First-principles data

barium acetylide in C2/m, same cell size and shape as CaC₂; hybrid DFT (HSE06) (remark: doubtful: a control may not isolate what it is meant to, or may not be quite as described); lowest optical phonon at the zone centre (negative if imaginary): 34.47 cm⁻¹